Crystal, Symmetry, System, Theory, Result
BiCaBaBr, "R-3m, #166", "(10-11) slab, d_slab = 9.0 Å", DFT-HSE06, ⟨dNN⟩ 3.139 Å; film thickness (nucleus to nucleus) 7.870 Å; minimum distance between any two atoms 3.077 Å
MoV3, -, "(100) film, ~9 Å thick ({100} of the parent cubic lattice), outermost V replaced by Cr", DFT-PBEsol, ⟨dNN⟩ 2.503 Å; thickness between the outermost atoms 7.243 Å; distance from a substituted site to the nearest host atom in the film 2.464 Å
Ni4Fe, "C2/m, #12", "(100) slab, d_slab = 10.7 Å", DFT-PBEsol, ⟨dNN⟩ 2.409 Å; film thickness (nucleus to nucleus) 9.694 Å; minimum distance between any two atoms 2.375 Å
MnHf2B2, "P4/mbm, #127", "(101) slab, d_slab = 8.7 Å", DFT-PBEsol, ⟨dNN⟩ 2.137 Å; film thickness (nucleus to nucleus) 8.025 Å; minimum distance between any two atoms 1.732 Å
Ag4LaBa3, "P4/mmm, #123", "(110) slab, d_slab = 13.9 Å", DFT-r2SCAN, ⟨dNN⟩ 3.300 Å; film thickness (nucleus to nucleus) 11.87 Å; minimum distance between any two atoms 3.061 Å
ZrRh2, -, "(100) film, about 11 Å thick, with As for the outermost Rh", DFT-PBEsol, ⟨dNN⟩ 2.610 Å; thickness between the outermost atoms 9.591 Å; distance from a substituted site to the nearest host atom in the film 2.565 Å
Y3LaS6, "P21/m, #11", "(010) slab, d_slab = 6.0 Å", DFT-HSE06, ⟨dNN⟩ 2.600 Å; film thickness (nucleus to nucleus) 6.780 Å; minimum distance between any two atoms 2.498 Å
Mo2La2C3, "C2/m, #12", "(010) slab, d_slab = 3.4 Å", DFT-r2SCAN, ⟨dNN⟩ 2.064 Å; film thickness (nucleus to nucleus) 2.889 Å; minimum distance between any two atoms 1.893 Å